First-principles data

PbGeSSe(100) slab (#31), 10.2 Å film
functional: revTPSS
remark: doubtful: it includes the strain energy of another functional's geometry
surface energy: 0.34 J m⁻²

ZrNiGe2 (zirconium nickel germanide) (#31), (100) surface plane, 3.9 Å film
functional: DFT-r2SCAN
remark: doubtful: it includes the strain energy of another functional's geometry
surface energy: 1.25 J m⁻²

hexagonal MoP(11-20) slab, 8.1 Å film
functional: DFT-PBE
surface energy: 2.42 J m⁻²

Al2NP (P3m1), (11-20) surface, 8.6 Å film
functional: DFT-PBEsol
surface energy: 0.40 J m⁻²

gamma-TeO2(010) slab, 7.7 Å film
functional: DFT-PBEsol
remark: doubtful: it includes the strain energy of another functional's geometry
surface energy: 0.35 J m⁻²

Ca-Hf-Ir-Zn compound CaHfIrZn (#216), (110) surface plane, 9.4 Å film
functional: RPBE
remark: doubtful: it includes the strain energy of another functional's geometry
surface energy: 0.84 J m⁻²

Ru-Cu-Al compound RuCuAl4 (#123), (101) surface plane, 13.4 Å film
functional: DFT-PBE
remark: doubtful: it includes the strain energy of another functional's geometry
surface energy: 1.20 J m⁻²

Li-Pt compound Li2Pt (#191), (11-20) surface plane, 8.3 Å film
functional: DFT-r2SCAN
remark: doubtful: it includes the strain energy of another functional's geometry
surface energy: 0.92 J m⁻²